Computed values

Formula & Symmetry & Case & Method & Remark & Result \\
\hline
PbZnSe$_{2}$ & P6$_{3}$mc & 2D slab, number of layers: 1 & r²SCAN+rVV10 & - & calculated band gap 0.9 eV \\
Mn2Fe3Co2 & - & (110) film, about 11 Å thick (on the ordered crystal's own axes), with Ni for the outermost Co & WC & - & work function 4.5 eV \\
Ge$_{4}$SSe$_{3}$ & - & Te substituting for Se (Te$_\text{Se}$) (site 1 of 2) in a sheet, 16.7% Te doping & DFT (PBEsol) & - & height between the outermost atoms 2.928 Å; mean distance from the doped site to its 5 nearest neighbours 2.888 Å; change in area per atom 1.531 % \\
MgV2O6 & C2/m & neutral Mg vacancy, 54-atom cell & hybrid DFT (HSE06) & - & calculated widest gap near the Fermi level 2.491 eV; calculated gap between filled and empty levels 0.435 eV; net spin moment of the cell 2 μB; largest spin moment on one atom 0.616 μB \\
δ-Al$_{3}$Ni$_{2}$ & - & As substituting for Al (As$_\text{Al}$) (11-fold site), substituted fraction x = 1/18 & DFT-LDA & doubtful: it includes the strain energy of another functional's geometry & substitution energy 0.6 eV \\
Cu$_{9}$Zn$_{2}$Ge & P4/mmm & neutral interstitial B (B$_\text{i}$), 48-atom supercell, referenced to the pure elements & r²SCAN+SOC & doubtful: it includes the strain energy of another functional's geometry & defect formation energy 2.3 eV \\
SnSiGe$_{2}$ & Pmm2 & - & r²SCANh & - & calculated widest gap near the Fermi level 0.420 eV; calculated gap between filled and empty levels 0.420 eV \\
Bi2Te3-type indium(III) telluride & R-3m & Nb substituting for In (Nb$_\text{In}$), substituted fraction x = 1/14 & optB88-vdW & - & density of states within about 0.4 eV of the Fermi level 0.322 states/eV per atom \\
HfAuAg & P4/mmm & (110) surface, 7.5 Å film & DFT (PBEsol) & - & surface energy 1.4 J/m² \\
Hg4ZnS5 & I-4m2 & - & Stillinger-Weber (force field) & - & shear modulus (Hill average) 21.80 GPa; Young's modulus (Hill average) 59.40 GPa; elastic constant C11 112.2 GPa; elastic constant C12 47.98 GPa; elastic constant C13 58.35 GPa; elastic constant C33 94.92 GPa \\
LuScB2O6 & R-3 & - & DFT (PBEsol) & - & calculated widest gap near the Fermi level 4.488 eV; calculated gap between filled and empty levels 4.488 eV \\
Ga$_{4}$NP$_{2}$Sb & Pmm2 & neutral Ga-site vacancy (V$_\text{Ga}$) (next to 4 P), cell size N$_{atoms}$ = 32 & r²SCAN+SOC & - & density of states within about 0.4 eV of the Fermi level 0.163 states/eV per atom \\
B$_{5}$P$_{2}$AsSb$_{2}$ & R3m & Bi substituting for Sb (Bi$_\text{Sb}$) (site 2 of 2), substituted fraction x = 1/6 & hybrid DFT (HSE06) & doubtful: it includes the strain energy of another functional's geometry & substitution energy 1.3 eV \\
Ba$_{2}$InO$_{3}$Cl (100) surface & P4/nmm & 4.2 Å thick & vdW-DF & - & ionization potential 4.9 eV \\
YCuO$_{3}$ & Pnma & - & HSE12 & - & calculated smallest direct gap 2.236 eV \\
Hf$_{6}$PtSe$_{2}$ (10-10) surface & P-62m & 6.4 Å thick & SCAN+rVV10 & - & density of states within about 0.2 eV of the Fermi level 0.974 states/eV per atom \\
La$_{3}$IrPd$_{2}$Sn$_{3}$ & P-62m & neutral Pd on the La site (Pd$_\text{La}$), 27-atom supercell, referenced to the pure elements & DFT (r2SCAN) & - & defect formation energy 2.9 eV \\
Fe$_{2}$Ni$_{7}$ & P-31m & Pd substituting for Ni (Pd$_\text{Ni}$) (next to 6 Fe and 6 Ni), substituted fraction x = 1/21 & DFT (PBEsol) & - & substitution energy 0.4 eV \\
Nb3Te5Se & Cm & - & r²SCAN+D3(BJ) & - & mean distance from Se to its 3 nearest neighbours 2.600 Å; mean distance from Te to its 3 nearest neighbours 2.797 Å \\
TiWPt$_{2}$Al$_{4}$ & Pmm2 & neutral Al-site vacancy (V$_\text{Al}$) (site 2 of 4), 32-atom supercell, referenced to the pure elements & hybrid DFT (HSE06) & doubtful: it includes the strain energy of another functional's geometry & defect formation energy 2.7 eV \\
KFeAgF$_{6}$ & C2 & - & DFT (PBEsol) & without LO-TO splitting & top optical phonon 545 cm⁻¹ \\
Hf2PdSi2 & C2/m & (100) surface, 17.9 Å film & DFT (r2SCAN) & - & mean distance to the nearest neighbour 2.523 Å; distance between the film's outermost nuclei 17.19 Å; shortest distance between two atoms 2.333 Å \\
Si$_{7}$C$_{5}$ & Pm & neutral C-site vacancy (V$_\text{C}$) (site 1 of 5), cell size N$_{atoms}$ = 48 & GFN1-xTB (tight binding) & - & density of states within about 0.4 eV of the Fermi level 0.248 states/eV per atom \\
SrCaSi & P4/nmm & - & DFT (r2SCAN) & doubtful: the differences between the cells may be largely numerical noise or rounding & shear modulus (Hill average) 20.80 GPa; Young's modulus (Hill average) 52.01 GPa; elastic constant C44 17.94 GPa \\
VPtGa & I4mm & neutral Ga-site vacancy (v$_\text{Ga}$), cell size N$_{atoms}$ = 27 & DFT (PBEsol) & - & density of states within about 0.4 eV of the Fermi level 0.601 states/eV per atom \\
Pt$_{3}$Ni$_{5}$ (11-20) surface & R3m & 6.6 Å thick & DFT (PBEsol) & - & net moment 0.6 μB per atom \\
AuInSb & P3m1 & neutral In vacancy, 27-atom cell, from the pure elements & optB86b-vdW & doubtful: it includes the strain energy of another functional's geometry & defect formation energy 0.8 eV \\
AgBSe2 & P1 & Br substituting for Se (site 2 of 4), 1 in 16 & DFT (r2SCAN) & doubtful: it includes the strain energy of another functional's geometry & substitution energy 1.3 eV \\
B$_{4}$AlP$_{3}$As$_{2}$ & Imm2 & - & DFT-LDA & - & volume 14 Å³ per atom \\
RbAuSeS$_{2}$ (100) surface & C2/c & 12.1 Å thick & MVS & doubtful: the cells may differ in a second way, such as a distortion that only some of them made, so their differences needn't come from the stated change & ionization potential 5.3 eV \\
Ga4B3As7 & Cm & neutral As vacancy (site 6 of 7), 42-atom cell, from the pure elements & DFT (r2SCAN) & doubtful & defect formation energy 2.4 eV \\
V$_{5}$W$_{11}$ & P4/mmm & neutral vanadium-site vacancy (v$_\text{V}$) (site 1 of 3), cell size N$_{atoms}$ = 32 & hybrid DFT (HSE06) & - & density of states within about 0.4 eV of the Fermi level 0.476 states/eV per atom \\